Calculated properties

At the PBEsol on HSE06 bands + SOC level, conduction electrons in cubic Al1 Ga3 P4 (P-43m, No. 215) shows a phonon cutoff energy of 56 meV.
According to DFT (r2SCAN), CrB-type NdPt has a phonon cutoff energy of 18 meV.
According to DFT (r2SCAN), Ti4VRh3 (I4/mmm) has a phonon cutoff energy of 42 meV.
At the DFT (r2SCAN) level, Mo2GaC MAX phase (P63/mmc) shows a phonon cutoff energy of 80 meV.
At the PBEsol + SOC level, cubic Hf1 Sb1 (P2_13, No. 198) shows a phonon cutoff energy of 24 meV.
According to DFT (r2SCAN), cubic Mg1 Sc1 Zn2 (Fm-3m, No. 225) has a phonon cutoff energy of 34 meV.
At the DFT (r2SCAN) level, YAg2Si2 (I4/mmm) shows a phonon cutoff energy of 61 meV.
According to DFT (r2SCAN), orthorhombic Au1 In1 Pd1 Pt1 (Pmmm, No. 47) has a phonon cutoff energy of 22 meV.
At the PBEsol + SOC level, tetragonal Ca2 Cu1 Pt3 Si4 (P-4m2, No. 115) shows a phonon cutoff energy of 45 meV.
According to DFT (r2SCAN), half-Heusler MgCuSb has a phonon cutoff energy of 33 meV.
According to PBEsol on HSE06 bands + SOC, conduction electrons in tetragonal As2 Cd1 (I4_122, No. 98) has a phonon cutoff energy of 32 meV.
At the DFT (r2SCAN) level, tetragonal B2 C2 Lu1 (P4/mbm, No. 127) shows a phonon cutoff energy of 170 meV.
According to PBEsol on HSE06 bands + SOC, conduction electrons in stannite Cu2ZnGeS4 (I-42m, No. 121) has a phonon cutoff energy of 48 meV.
According to DFT (r2SCAN), SrAg2 (Imma) has a phonon cutoff energy of 18 meV.
According to DFT (r2SCAN), monoclinic Ir2 Nd5 (C2/c, No. 15) has a phonon cutoff energy of 19 meV.
At the DFT (r2SCAN) level, orthorhombic Ga2 Ni1 Y1 (Cmcm, No. 63) shows a phonon cutoff energy of 31 meV.
At the PBEsol on HSE06 bands level, p-type carriers in β-Ge3N4 (P6_3/m, No. 176) (remark: At their thermal speed the carriers would travel less than 0.5 nm between collisions, so transport in bands, which the calculation assumes, doesn't hold) shows a phonon cutoff energy of 115 meV.
According to DFT (r2SCAN), 3R-CaGe2 has a phonon cutoff energy of 32 meV.
At the DFT (r2SCAN) level, tetragonal In8 La2 Rh1 (P4/mmm, No. 123) shows a phonon cutoff energy of 22 meV.
According to DFT (r2SCAN), hexagonal Nb1 S2 Sn1 (P6_3/mmc, No. 194) has a phonon cutoff energy of 52 meV.
At the DFT (r2SCAN) level, hexagonal B1 Mg1 Rh1 (P6_222, No. 180) shows a phonon cutoff energy of 88 meV.
According to DFT (r2SCAN), B19 MoIr has a phonon cutoff energy of 33 meV.
At the DFT (r2SCAN) level, tetragonal Cu2 La2 Mg1 (P4/mbm, No. 127) shows a phonon cutoff energy of 23 meV.
At the PBEsol + SOC level, rock salt HfN shows a phonon cutoff energy of 67 meV.